First-principles data

With AM05, we obtain for Ca3CoNb2O9 in P-3m1 (remark: doubtful: it includes the strain energy of another functional's geometry) a formation energy of -2.60 eV per atom.

With DFT (PBEsol), we obtain for monoclinic Sn1 Sr2 Te5 in Cm, monoclinic a formation energy of -0.79 eV per atom.

With HSE06 hybrid DFT, we obtain for hexagonal Se2 Sn3 Te4 in P6̄m2, hexagonal (remark: doubtful: it includes the strain energy of another functional's geometry) a formation energy of 0.01 eV per atom.

With DFT (PBEsol), we obtain for orthorhombic Ag3 Cu3 Ga2 in Pmmm, orthorhombic a formation energy of 0.00 eV per atom.

Calculations on monoclinic ordered MnSe₀.₅Te₀.₅ in Cm, monoclinic with DFT (PBEsol) yield a formation energy of -0.12 eV per atom.

With r2SCAN meta-GGA, we obtain for tetragonal ordered Mg₁.₅Hg₀.₅Ag in P4/mmm, tetragonal a formation energy of -0.22 eV per atom.

With MACE-MPA-0 (machine-learned potential), we obtain for tetragonal La3 N5 O2 Ta2 in I4/mmm, tetragonal a formation energy of -1.99 eV per atom.

With r2SCAN meta-GGA, we obtain for monoclinic ordered HgAlSe₀.₅Te₁.₅ in C2, monoclinic a formation energy of -0.30 eV per atom.

With revTPSS, we obtain for monoclinic Ca2 O10 P2 U1 in C2/m, monoclinic (remark: doubtful: it includes the strain energy of another functional's geometry) a formation energy of -2.76 eV per atom.

Calculations on tetragonal Au3 Co1 Ni12 in P4/mmm, tetragonal with DFT-LDA (remark: doubtful: it includes the strain energy of another functional's geometry) yield a formation energy of 0.08 eV per atom.

With PET-OMat-S (machine-learned potential), we obtain for rhombohedral Ag1 Bi4 Cu2 in R3̄m, rhombohedral a formation energy of 0.12 eV per atom.

Calculations on hexagonal Ca1 Ga2 Rh3 in P6/mmm, hexagonal with PET-MAD-S 1.6 (machine-learned potential) yield a formation energy of -0.69 eV per atom.

Calculations on SrPdBr6 in R-3m with DFT (PBEsol) yield a formation energy of -1.08 eV per atom.

Calculations on monoclinic Li1 O3 Ru1 in P2₁/m, monoclinic with DFT-LDA yield a formation energy of -1.60 eV per atom.

With DFT (PBEsol), we obtain for triclinic Mg3 Sn3 Ta1 Zn3 Zr2 in P1̄, triclinic (P-1 order with 56% unlike pairs) a formation energy of -0.20 eV per atom.

Calculations on tetragonal Cd1 Fe6 Ga1 in P4/mmm, tetragonal with DFT (PBEsol) yield a formation energy of 0.09 eV per atom.

Calculations on monoclinic Ge1 Pd1 S4 in P2/m, monoclinic with PET-OMAD-S (machine-learned potential) (remark: doubtful: it includes the strain energy of another functional's geometry) yield a formation energy of -0.31 eV per atom.

With DFT (PBEsol), we obtain for tetragonal Cl4 Mn1 Rb2 in I4/mmm, tetragonal a formation energy of -1.63 eV per atom.

Calculations on cubic Li6 W1 in Fm3̄m, cubic with PET-OMAD-S (machine-learned potential) yield a formation energy of 0.78 eV per atom.

Calculations on Ag2SnSSe2 in Cmc21 with PET-MAD-S 1.6 (machine-learned potential) yield a formation energy of -0.29 eV per atom.

Calculations on tetragonal Al2 Ba2 In1 S8 V1 in P4̄2m, tetragonal with MS0 (remark: doubtful: it includes the strain energy of another functional's geometry) yield a formation energy of -1.52 eV per atom.

Calculations on cubic ordered LuAs₀.₂₅P₀.₇₅ in Pm3̄m, cubic with r2SCAN meta-GGA yield a formation energy of -1.78 eV per atom.

With r2SCAN meta-GGA, we obtain for orthorhombic Co5 Mo2 Rh1 in Amm2, orthorhombic (remark: doubtful: it includes the strain energy of another functional's geometry) a formation energy of 0.06 eV per atom.

With DFT (PBEsol), we obtain for tetragonal Cd1 Pd1 Sr2 in P4/mmm, tetragonal a formation energy of -0.39 eV per atom.

With rev-vdW-DF2, we obtain for triclinic Br2 I2 S3 W2 in P1, triclinic a formation energy of -0.38 eV per atom.

With HSE06 hybrid DFT, we obtain for tetragonal ordered NaBr₀.₅I₀.₅ in P4/mmm, tetragonal a formation energy of -1.59 eV per atom.

With r2SCAN+rVV10, we obtain for NbSnS4 in C2/m (remark: doubtful: it includes the strain energy of another functional's geometry) a formation energy of -0.85 eV per atom.

Calculations on monoclinic Cd4 Pb1 Pd6 Sn1 in C2/m, monoclinic with DFT (PBEsol) yield a formation energy of -0.40 eV per atom.

With DFT (PBEsol), we obtain for rhombohedral Ir3 Sc4 in R3̄m, rhombohedral a formation energy of -0.88 eV per atom.

Calculations on trigonal Al1 Ga5 N3 P3 in P3m1, trigonal with DFT (PBEsol) yield a formation energy of -0.34 eV per atom.

With DFT (PBEsol), we obtain for monoclinic Pb2 S1 Sn1 Te2 in C2/m, monoclinic (C2/m order) (remark: doubtful: it relaxed to a cell whose proportions differ from the given one's by over 8%) a formation energy of -0.37 eV per atom.

Calculations on Mo4Fe in I4/m with DFT (PBEsol) yield a formation energy of 0.12 eV per atom.